Computed values

compound & space group & system & theory & distance between Cr and its 3 nearest O neighbours [Å] & Cr–O bond-stretching force constant (3 nearest O neighbours) [eV/Å²] & 4th shortest Cr–O interatomic distance [Å] & bond-stretching force constant k between Cr and its 4th closest O atom [eV/Å²] & 5th shortest Cr–O interatomic distance [Å] & bond-stretching force constant k between Cr and its 5th closest O atom [eV/Å²] \\
\hline
indium gallium zinc oxide & R3m, rhombohedral & Ga-site Cr (Cr$_{\mathrm{Ga}}$), ordered model, charge +1, 2 unpaired electrons & HSE06 hybrid DFT & 1.79 & 15.2 & 1.94 & 3.5 & 1.96 & 3.5 \\